Simulation summary

r2SCAN+U gives Ag3MnO4 (C2/m) a saturation magnetisation μ_0M_s of 0.26 T and a spin polarisation at the Fermi level of 24 %.

DFT-r2SCAN gives Sc2NiGeSi (#12) a saturation magnetisation μ_0M_s of 0.084 T and a spin polarisation at the Fermi level of 31 %.

DFT-r2SCAN predicts that FeNi5Pd2 (#139) has a saturation magnetisation μ_0M_s of 0.88 T and a spin polarisation at the Fermi level of -53 %.

r2SCAN+rVV10 gives Sr6GaN2 (C2/m) a saturation magnetisation μ_0M_s of 0.032 T and a spin polarisation at the Fermi level of 33 %.

r2SCAN+U+rVV10 predicts that PuTiBr6 (#12) has a saturation magnetisation μ_0M_s of 0.28 T.

DFT-r2SCAN gives Au2TiAl (#123) a saturation magnetisation μ_0M_s of 0.20 T and a spin polarisation at the Fermi level of 21 %.

DFT-r2SCAN gives Ba8Ca (I4/mmm) a saturation magnetisation μ_0M_s of 0.003 T and a spin polarisation at the Fermi level of 60 %.

DFT-r2SCAN predicts that CrMn2Co3 (Cmmm) has a saturation magnetisation μ_0M_s of 1.87 T and a spin polarisation at the Fermi level of 85 %.

DFT-r2SCAN gives Y6Ge2C (P21/c) a saturation magnetisation μ_0M_s of 0.18 T and a spin polarisation at the Fermi level of -17 %.

DFT-r2SCAN predicts that ScNi2Rh (#123) has a saturation magnetisation μ_0M_s of 0.25 T and a spin polarisation at the Fermi level of -35 %.

r2SCAN+U predicts that Ba2CuMgMn2F14 (#2) has a saturation magnetisation μ_0M_s of 0.31 T.

r2SCAN+U predicts that Ba3CrSb2O9 (#164) has a saturation magnetisation μ_0M_s of 0.20 T and a spin polarisation at the Fermi level of 28 %.

DFT-r2SCAN predicts that LaZr9O20 (#1) has a saturation magnetisation μ_0M_s of 0.033 T.

DFT-r2SCAN gives Ti2TaMn2 (Cmcm) a saturation magnetisation μ_0M_s of 0.041 T and a spin polarisation at the Fermi level of -20 %.

DFT-r2SCAN predicts that Gd2Fe17N3 (R-3m) has a saturation magnetisation μ_0M_s of 1.29 T and a spin polarisation at the Fermi level of 9 %.

DFT-r2SCAN predicts that CaRhPd (#74) has a saturation magnetisation μ_0M_s of 0.046 T and a spin polarisation at the Fermi level of -17 %.